Computed values

rhombohedral InCu₃O₂ (space group R-3m), substitutional zinc on the copper site, 1 in 12; r²SCAN; average DOS within approximately ±0.4 eV of the Fermi level: 0.162 states/eV per atom
L10 NiCu, substitutional molybdenum on the copper site, 1 in 16; PET-OMat-S (machine-learned potential); substitution energy: -0.37 eV
2H-CuInO2 (space group P63/mmc), (11-20) surface, 8.3 Å film; PBE+D4 (remark: doubtful: it includes the strain energy of another functional's geometry); surface energy: 1.13 J m-2
hexagonal diamond Si (space group P63/mmc), (10-10) surface, 10.0 Å film, hydrogen-capped; BLYP (remark: doubtful: it includes the strain energy of another functional's geometry); surface energy referenced to the bulk and molecular H₂: 0.015 J m-2